Computed values

| crystal | symmetry | system | method | remark | result |
|---|---|---|---|---|---|
| MoV₄ | R3̄m | (0001) surface plane, 17.4 Å slab | r2SCAN-L | - | density of states within about 0.2 eV of the Fermi energy 1.548 states/eV per atom |
| Ga₅Rh₆Sc | Cmmm | (010) surface plane, 6.4 Å slab | HISS | - | density of states within about 0.2 eV of the Fermi energy 0.362 states/eV per atom |
| WRu5 | P-62m | (10-10) surface, 16.3 Å film | TM | - | density of states within about 0.2 eV of the Fermi energy 1.048 states/eV per atom |
| IrNiSn₄ | P4/mmm | (101) surface plane, 7.2 Å slab | r2SCAN | doubtful | density of states within about 0.2 eV of the Fermi energy 0.369 states/eV per atom |
| Ru₃Ti₄W | P4/mmm | (110) surface plane, 4.3 Å slab | HSE06 | - | density of states within about 0.2 eV of the Fermi energy 0.519 states/eV per atom |
| Ir₄Sn₆Zr | I4̄2m | (001) surface plane, 9.6 Å slab | r2SCAN | - | density of states within about 0.2 eV of the Fermi energy 0.467 states/eV per atom |
| FeSc₅ | C2/m | (110) surface plane, 12.2 Å slab | MS-PBEl | - | density of states within about 0.2 eV of the Fermi energy 1.318 states/eV per atom |
| YSc2Pd4In | R-3m | (10-10) surface, 6.7 Å film | PBEsol | - | density of states within about 0.2 eV of the Fermi energy 0.748 states/eV per atom |
| Hf₃P | I4̄ | (110) surface plane, 15.0 Å slab | HSE06 | - | density of states within about 0.2 eV of the Fermi energy 0.515 states/eV per atom |
| CoNi | C2/m | (001) surface, 3.8 Å film | PBEsol | - | density of states within about 0.2 eV of the Fermi energy 1.473 states/eV per atom; spin polarization near the Fermi level -78.35 %; largest atomic spin magnetic moment 1.752 μB |
| NiPdSnTi | F4̄3m | (110) surface plane, 6.6 Å slab | WC | - | density of states within about 0.2 eV of the Fermi energy 0.957 states/eV per atom |
| half-Heusler PtSbTb | - | (110) surface plane, 4.6 Å slab | PBEsol | - | density of states within about 0.2 eV of the Fermi energy 2.843 states/eV per atom; spin polarization near the Fermi level -91.62 %; largest atomic spin magnetic moment 5.756 μB |
| AgAuIn | I4mm | (110) surface plane, 12.6 Å slab | r2SCAN | - | density of states within about 0.2 eV of the Fermi energy 0.312 states/eV per atom |
| Au₃CaZn₃ | P6₃/m | (0001) surface plane, 10.5 Å slab | HSEsol | doubtful | density of states within about 0.2 eV of the Fermi energy 0.256 states/eV per atom |
| CaPdY₂ | P4/mmm | - | r2SCAN | - | density of states within about 0.2 eV of the Fermi energy 0.932 states/eV per atom |
| Ni₅Ti | Cmmm | (010) surface plane, 5.3 Å slab | PBEsol | - | density of states within about 0.2 eV of the Fermi energy 1.202 states/eV per atom |